Simulation summary

r²SCAN+rVV10 gives monoclinic Na2GaAlO4 (Pc, #7) an E_ST (hole) of 0.72 eV and a depth of the hole polaron level of 1.88 eV.
r²SCAN+rVV10 predicts that tetragonal LaDyO2Cl2 (P4mm, #99) has an E_ST (hole) of 0.56 eV, a depth of the hole polaron level of 1.57 eV and an activation energy for hole hopping of 0.21 eV.
r²SCAN+rVV10 predicts that K4SiSe2S2 (P21212) has an E_ST (hole) of 0.41 eV and a depth of the hole polaron level of 1.29 eV.
DFT (r2SCAN) gives orthorhombic BiAlO3 (Pmc2_1, #26) (remark: no self-trapped carrier was found) an E_ST (hole) of 0.00 eV.
DFT (r2SCAN) predicts that cubic LiBaF3 (Pm-3m, #221) has an E_ST (hole) of 1.53 eV, a depth of the hole polaron level of 4.23 eV and an activation energy for hole hopping of 0.25 eV.
DFT (r2SCAN) predicts that CsCl-type RbF has an E_ST (hole) of 1.31 eV, a depth of the hole polaron level of 4.04 eV and an activation energy for hole hopping of 0.33 eV.
r²SCAN+rVV10 gives β-SO3 an E_ST (hole) of 1.14 eV and a depth of the hole polaron level of 2.85 eV.
DFT (r2SCAN) gives monoclinic RbSbO2 (C2/c, #15) an E_ST (hole) of 0.38 eV and a depth of the hole polaron level of 1.08 eV.
DFT (r2SCAN) gives α-GaO(OH) (Pnma) an E_ST (hole) of 0.87 eV and a depth of the hole polaron level of 2.95 eV.
DFT (r2SCAN) gives Na6Ca4(O2)(SO4)6 (P3) an E_ST (hole) of 1.89 eV and a depth of the hole polaron level of 3.87 eV.
DFT (r2SCAN) predicts that orthorhombic YHO (Pnma, #62) has an E_ST (hole) of 0.29 eV and a depth of the hole polaron level of 2.56 eV.
r²SCAN+rVV10 gives nitratine (NaNO3) (R-3c, #167) an E_ST (hole) of 0.96 eV and a depth of the hole polaron level of 2.06 eV.
DFT (r2SCAN) gives Rb6Al3H4F11 (Pmmm) an E_ST (hole) of 1.34 eV and a depth of the hole polaron level of 3.18 eV.
DFT (r2SCAN) gives triclinic CaSn3F12 (P-1, #2) an E_ST (hole) of 1.52 eV and a depth of the hole polaron level of 3.07 eV.
DFT (r2SCAN) gives rhombohedral Pb3ZnTi4O12 (R3, #146) an E_ST (hole) of 0.36 eV and a depth of the hole polaron level of 1.08 eV.
DFT (r2SCAN) predicts that tetragonal LiBO2 (I-42d, #122) has an E_ST (hole) of 0.89 eV and a depth of the hole polaron level of 2.55 eV.